Simulation summary

* NbMo [Pm-3m, #221]: r²SCAN ρ 9.397 g/cm3, average nearest-neighbor distance 2.788 Å, lattice constant a 3.220 Å, shortest Mo–X distance (X any atom) 2.788 Å
* K3NaSe2O6 [P-3, #147]: GGA-PBE hole eff. mass (directional harmonic avg.) 2.237 m₀
* La2YLuO6 [P3m1, #156]: SevenNet-l3i5 (machine-learned potential) c44 59.46 GPa, Poisson's ratio νH in the Hill approximation 0.411, vL (polycrystal) 4.724 km s⁻¹, polycrystalline transverse sound velocity 1.840 km s⁻¹, Debye temperature derived from elastic moduli 252.1 K
* Cd2STe [Cm]: GGA-PBEsol Cd-site bond length averaged over the 6 nearest neighbours 2.908 Å